Computed values

Task: estimate the transition-state theory on optB88-vdW//r2SCAN+rVV10 result for the reaction benzotriazole → C6H4N3* + H* (by N-H scission, opening one of the surface's Si-O bonds) on methylated amorphous SiO2 (a model of SiOCH), with 2.8 Si-CH3 and 1.4 OH per nm² (1.45 nm² cell, gas at 10 Pa) (remark: r2SCAN+rVV10 missed its lab check on sticking probabilities; one patch of a glass that a learned potential made; the product can fall back, so it assumes a further step that takes 1 s; the slab may have a lower form; with estimated vibrations).
Answer: log10 of the site-normalized net reaction rate in s⁻¹ at 150 °C, with competing channels neglected -22.7, log10 of the site-normalized net reaction rate in s⁻¹ at 250 °C, with competing channels neglected -21.2, log10 of the site-normalized net reaction rate in s⁻¹ at 350 °C, with competing channels neglected -20.2 and log10 of the site-normalized net reaction rate in s⁻¹ at 450 °C, with competing channels neglected -19.5